{"compound": "alpha-Ge", "system": "Re_Ge center, at the measured lattice, charge -1, atom: Ge with 1 Re at 2.39 Å and 3 Ge at 2.46 Å, 2.4 Å from the defect", "method": "r²SCAN", "ground-state Bader charge of Ge [e]": 0.03, "change in Ge Bader charge relative to the perfect crystal [e]": 0.03}
{"compound": "α-quartz GeO2", "space_group": "P3121, no. 152", "system": "F_O center, defect charge of +1", "method": "r²SCAN", "average net Bader charge of 2 germanium atoms at a distance of 1.9 Å from the defect centre [e]": 2.51, "q_Bader(O) for one atom 2.7 Å from the defect center [e]": -1.23, "average net Bader charge of 4 oxygen atoms at a distance of 2.8 Å from the defect centre [e]": -1.24, "q_Bader(O) for one atom 2.9 Å from the defect center [e]": -1.25, "average net Bader charge of 2 oxygen atoms at a distance of 3.1 Å from the defect centre [e]": -1.25, "q_Bader(O) for one atom 3.3 Å from the defect center [e]": -1.26}